DFT results

With PBEsol with a finer k-mesh on r2SCAN+rVV10 geometries, we obtain for the TiN/Al0.67Sc0.33N/TiN stack in short circuit ((0001)-oriented wurtzite film, Ti-terminated (111) electrodes) (8 cation planes thick, ordered alloy with zigzag chains of the rarer cation, rock-salt TiN strained to fit the film, abrupt single-domain model, with 1 N removed and 1 O added for each outermost cation at its top interface, polarized away from the top interface) (remark: the same calculation in HSE06 missed its lab check; the electrode is strained by up to 5.6%) an electron barrier (interface that the polarization points away from) of 0.84 eV, an electron barrier (interface that the polarization points toward) of 1.50 eV, a hole barrier (interface that the polarization points away from) of 2.08 eV and a hole barrier (interface that the polarization points toward) of 1.42 eV.